First-principles data

HSE06 gives orthorhombic InB₄P₄Sb in Imm2, no. 44 (remark: doubtful: it includes the strain energy of another functional's geometry) a formation energy of 0.0 eV/atom. AM05 predicts that Na3CuCl4 in I-42m (remark: doubtful: it includes the strain energy of another functional's geometry) has a formation energy of -1.3 eV/atom. PBEsol gives triclinic Zn₂Hf₂SO₅ in P1, no. 1 a formation energy of -2.4 eV/atom. rVV10 predicts that monoclinic TiSe₃ in P2₁/m, no. 11 has a formation energy of -0.8 eV/atom. PBEsol predicts that trigonal ordered Mg₀.₂₅Hg₀.₇₅S in P3m1, no. 156 has a formation energy of -0.5 eV/atom. HSE06 gives orthorhombic Rh₃PtAl₄ in Pmmm, no. 47 a formation energy of -1.3 eV/atom. r2SCAN+rVV10 predicts that tetragonal TiNiGa in I4mm, no. 107 has a formation energy of -0.5 eV/atom. PBEsol gives trigonal ordered Si₀.₅Ge₀.₅ in P-3m1, no. 164 a formation energy of 0.0 eV/atom. r2SCAN gives monoclinic Mg₂Cd₂Hg₂Te₃S₃ in C2, no. 5 a formation energy of -0.7 eV/atom. SevenNet-0 (machine-learned potential) gives monoclinic CaH₄O₂Br₂ in C2/m, no. 12 a formation energy of -1.5 eV/atom. SevenNet-0 (machine-learned potential) gives rhombohedral TiMoC₂ in R3m, no. 160 a formation energy of -0.5 eV/atom. rSCAN gives Nb3Pd in Pm-3n a formation energy of -0.2 eV/atom. r2SCAN+SOC predicts that tetragonal ordered In₀.₅Ga₀.₅As in I-42d, no. 122 has a formation energy of -0.4 eV/atom. HSE06 gives CaZr2Pt3 in P4/mmm (remark: doubtful: it includes the strain energy of another functional's geometry) a formation energy of -1.1 eV/atom. rev-vdW-DF2 predicts that trigonal Ti₃C₂ in P-3m1, no. 164 has a formation energy of -0.8 eV/atom. BEEF-vdW predicts that rhombohedral MgTl₂Se₄ in R-3m, no. 166 has a formation energy of -0.5 eV/atom.